{"formula": "zinc-blende InP", "sg": "F-43m", "case": "Na on In's site, charge -1, spin 1/2, about C3v symmetry, nucleus: P with 3 In at 2.55 to 2.56 Å and 1 Na at 2.79 Å, with the most spin", "xc": "hybrid DFT (HSE06)", "remark": "the isotropic part lacks core polarization", "weakest principal phosphorus-31 hyperfine coupling [MHz]": -108, "median-magnitude eigenvalue of A(³¹P) [MHz]": -108, "³¹P principal hyperfine coupling constant (largest in magnitude) [MHz]": 569}
{"formula": "cubic gallium phosphide", "case": "magnesium atom occupying a gallium lattice site adjacent to a vacancy on the phosphorus sublattice (Mg_{Ga}–V_{P}), charge +1, spin 1/2, about C3v symmetry, nucleus: P with 4 Ga at 2.36 to 2.37 Å, 5.78 Å from the atom with the most spin, mean of 3 alike", "xc": "hybrid DFT (HSE06)", "remark": "this charge is never the stable one; the isotropic part lacks core polarization", "weakest principal phosphorus-31 hyperfine coupling [MHz]": 6.14, "median-magnitude eigenvalue of A(³¹P) [MHz]": 6.30, "³¹P principal hyperfine coupling constant (largest in magnitude) [MHz]": 14.1}